DFT results

[r²SCAN+rVV10] α-cristobalite SiO2(101) surface with 4.9 single silanol groups per nm², band of the O-H stretch of hydrogen-bonded OH bonded to Hf and Si (one mode per cell) at the reacting site before the step O-HfCl3* + tBuOH → O-HfCl2(OtBu)* + HCl (earlier: HfCl4 binds at O-H and loses Cl as HCl), 1.6 nm² cell (remark: such values missed their lab check in r2SCAN+rVV10): harmonic frequency = 3537 cm-1, harmonic wavenumber after deuteration (H → D) = 2576 cm-1
[DFT-PBEsol] (0001)-oriented β-Si3N4 with 6.0 NH2 and 6.0 NH surface species per nm², band of the antisymmetric N-H stretch of NH2 bonded to Hf and Si (one mode per cell) at the reacting site after the step N-Hf(NH2)(NMe2)2* + NH3 → N-Hf(NH2)2(NMe2)* + HNMe2 (earlier: Hf(NMe2)4 binds at N-H and loses NMe2 as HNMe2, then NH3 replaces the grafted group's NMe2 with NH2, releasing HNMe2), 1.5 nm² cell (remark: such values missed their lab check in r2SCAN+rVV10; another conformer than in r2SCAN+rVV10; the product may have lower forms): harmonic frequency = 3446 cm-1
[rev-vdW-DF2] unpassivated Si(100) reconstructed into asymmetric dimers with p(2×2) periodicity, band of the skeletal bend at CH bonded to two C and Hf (the lower in wavenumber of 2 such; 2 modes per cell) at the reacting site after the step HfCp(NMe2)3 → Hf(C5H5)(NMe2)2* + NMe2*, 1.2 nm² cell (remark: the product may have lower forms): intensity-weighted centroid of the harmonic frequencies = 600 cm-1